The reaction O-SiH2(NHtBu)* → O-SiH2(NH2)* + Me2C=CH2 (alkene elimination; following O-H* + SiH2(NHtBu)2 → O-SiH2(NHtBu)* + tBuNH2; the grafted Si is bonded to one O of the surface) on α-cristobalite SiO$_{2}$(101) surface with a single-silanol density of 4.9 nm⁻² (lateral cell area of 1.63 nm²) was studied in ωB97M-V//r²SCAN+rVV10 with a CCSD(T) cluster correction (remark: not checked against measurements), where its activation barrier equals 2.25 eV and its reverse barrier (from the adsorbed products) equals 1.66 eV.